First-principles data

adsorbate-free Mo(110), reaction GeH4 → GeH3* + H* (dissociative adsorption), 1.12 nm² supercell
functional: RPBE//r2SCAN+rVV10
remark: not checked against measurements; other bonds change too
reaction energy ΔE, separated reactants → product: -3.34 eV

reaction Ir(EtCp)(CO)2* + H* → Ir(CO)2* + EtCpH* on Ir(111), EtCpH: 1-ethylcyclopentadiene
functional: optB88-vdW//rev-vdW-DF2
remark: this method puts whole depositions too far uphill
ΔE of reaction with adsorbates at infinite separation: 0.11 eV